DFT results

According to MACE-MPA-0 (machine-learned potential), MgCd4S3Se2 (space group No. 160) has a compression modulus of 47 GPa.

According to r²SCAN+rVV10, Pd6CoAl2 (space group No. 69) (remark: not the ground state) has a calculated band-gap energy of 0.00 eV.

According to TM, Ca3Sc3Sn2TaO14 (space group P321) (remark: doubtful: it includes the strain energy of another functional's geometry) has an E_form of -2.82 eV atom⁻¹.

According to TM, BaRh3Cu2 (space group No. 191) has a density of states N(E) averaged over approximately E_F ± 0.2 eV of 1.152 states/eV per atom.

In the lab, Mn4N (Pm-3m) shows a formation enthalpy of -30.3 kcal/mol (ε, 298.15 K, combustion calorimetry). At the HSE level, Mn4N (space group No. 221) (remark: doubtful: it includes the strain energy of another functional's geometry) shows an E_form of 0.66 eV atom⁻¹.

According to optPBE-vdW, NaBiTi2O6 (space group No. 15) has a V/N of 15.9 Å3/atom.

At the PET-OMat-S (machine-learned potential) level, CoAg3Au2Sn8 (space group No. 6) (remark: without LO-TO splitting) shows a highest optical phonon frequency at Γ of 188 1/cm.

At the GAM level, W2Mo2CrN5 (space group No. 156) (+0.75% [0001] uniaxial strain) shows a V/N of 9.9 Å3/atom.

According to r²SCAN, MgCdCu4P4 (space group No. 12) has a V/N of 16.0 Å3/atom.

According to EAM (force field), hcp Mg (space group P63/mmc) (+3% biaxial strain in the (0001) plane) has a lowest Γ-point phonon frequency excluding acoustic modes (imaginary reported as negative) of 167.2 1/cm.

According to BLYP+D3(BJ), Mg2SnSiAs4 (space group No. 82) (-1% (100) biaxial strain) has a calculated band-gap energy of 1.20 eV.

According to PET-MAD-S 1.6 (machine-learned potential), PbSnS2 (space group No. 123) has a V/N of 25.8 Å3/atom.

According to r²SCAN, Sr3SiH2 (space group Cmcm) has an average electron effective mass of 0.26 m0.

At the HSE level, Cs2InH5 (space group P4/mmm) shows a calculated band-gap energy of 2.51 eV.

According to GGA-PBEsol, SrGaSiH (space group No. 156) (remark: doubtful: the gap is so narrow that the bands may be inverted) has an average electron effective mass of 0.29 m0.

At the OFR2 level, double perovskite Ba2CuOsO6 (-4.5% (001) biaxial strain) shows a calculated band-gap energy of 0.00 eV.